Compound  Space group  Method  Conduction-band density-of-states effective mass [m₀]  Effective DOS Nc (T = 300 K) [cm^-3]  Energy separation to the next conduction band [eV]  Hole mass [m₀]  Hole density-of-states effective mass [m₀]  VB effective density of states at 300 K [cm^-3]
BaTbAgS₃  C2/m  r2SCAN+rVV10  0.49  8.6e+18  0.67  0.74  1.2  3.4e+19